At the HSE06 level, Be1 N2 Pb1 (#122) (at the lattice parameters of BeGeN₂) shows a bulk modulus of 382 GPa.
At the r2SCAN level, LaIrAs (I41md) (-3% uniaxial strain along [100]) (remark: doubtful: the average over energy may be far from the value at the Fermi level itself, and can even change the other way) shows a density of states within about 0.2 eV of the Fermi level of 0.523 states/eV per atom.
At the rev-vdW-DF2 level, O7 P4 Se1 (#2) (at a pressure of 6 GPa) (remark: doubtful) shows a hole mass (harmonic mean over directions) of 2.245 m_e.
At the HSE06 level, Cu1 S2 Y1 (#12) (at the lattice parameters of YCuSe₂) shows a mean distance to the nearest neighbour of 2.533 Å and a mean distance from the S site to its 2 nearest neighbours of 2.487 Å.